monoclinic Co1 Mn1 Sb6 (C2/m, No. 12) / PBE / net magnetic moment μ 0.25 μB/atom
orthorhombic B4 Fe7 Mn1 (Cmm2, No. 35), biaxial ε<sub>∥</sub> = -1.2%, (001) plane / MACE-MPA-0 (machine-learned potential) / E<sub>strained</sub> − E<sub>unstrained</sub> 3.936 meV per atom / avg. in-plane stress (+ = tension) -5.984 GPa
CdHgSSe (P3m1) / PBE / calculated VBM–CBM gap 0.00 eV
cubic ordered GaP<sub>0.25</sub>As<sub>0.75</sub> (P-43m, No. 215) / PBEsol / lowest q = 0 optical phonon frequency ν<sub>opt</sub> (minus sign if imaginary) 75.40 cm⁻¹